At the transition-state theory on HSE06-D3(BJ)//r2SCAN+rVV10 with a ωB97M-V cluster correction level, the reaction O-WF5* + H2Se → O-WF4(SeH)* + HF (co-reactant's ligand exchange; following O-H* + WF6 → O-WF5* + HF; the grafted W is bonded to one O of the surface) on (101)-oriented alpha-cristobalite SiO2 with a silanol number of 4.9 OH/nm2 (all single silanols) (1.63 nm² cell) (remark: r2SCAN+rVV10 missed its lab check on barriers; a higher saddle may lie on the way) shows a log10 of the first-order rate constant in s⁻¹ for barrier crossing from the adsorbed state at 300 °C of -0.4 and a log10 of the first-order rate constant in s⁻¹ for barrier crossing from the adsorbed state at 400 °C of 1.0.
According to transition-state theory on rev-vdW-DF2//r2SCAN+rVV10, the reaction WF6 → WF5* + F* (dissociative adsorption) on bare monoclinic HfO2(-111) (1.31 nm² cell) (remark: r2SCAN+rVV10 missed its lab check on barriers) has a log₁₀ of the first-order rate constant for reaction from the adsorbed state, in s⁻¹, at 100 °C of 9.4, a log₁₀ of the first-order rate constant for reaction from the adsorbed state, in s⁻¹, at 200 °C of 10.1, a log₁₀ of the first-order rate constant for reaction from the adsorbed state, in s⁻¹, at 300 °C of 10.6 and a log₁₀ of the first-order rate constant for reaction from the adsorbed state, in s⁻¹, at 400 °C of 10.9.